Simulation summary

When the Cu_{In} defect in ZB indium(III) phosphide (spin magnetic moments of 1 and 0 μB in charge states -1 and -2, respectively) is calculated with HSE06, the double acceptor level (-/2-) above Ev is 0.67 eV and the double acceptor level (-/2-) below Ec is 0.68 eV.

We ran DD-RSH-CAM on the Sn_{Te} defect in rhombohedral Bi₃SbTe₆ [R3̄m, #166] (ordered alloy, Wyckoff position 6c coordinated by 3 Bi atoms at 3.07 Å on average) (remark: a charge may not be stable; spin-orbit coupling matters here, and is left out; this method missed its lab check) and found that its transition level (4+/0) above Ev is 0.11 eV and its transition level (4+/0) below Ec is 0.45 eV.

We ran HSE06 on the B_{Mg} defect in B1 magnesia (spin magnetic moments of 0 and 1 μB in charge states +1 and 0, respectively) and found that its donor level (+/0) above Ev is 5.69 eV and its donor level (+/0) below Ec is 0.85 eV.

When the Ruᵢ defect in triclinic ordered GeSe₀.₇₅S₀.₂₅ [P1̄, #2] (ordered alloy) is calculated with G0W0@r2SCAN + r2SCAN+rVV10 relaxation energies (remark: a lower state may be missing; less sure for a partly filled d or f shell; a charge may not be stable; not converged with the cell's size; not checked against measurements), the double donor level (2+/+) above Ev is 0.60 eV, the donor level (+/0) above Ev is 0.65 eV, the acceptor level (0/-) above Ev is 0.92 eV and the double acceptor level (-/2-) above Ev is 0.96 eV.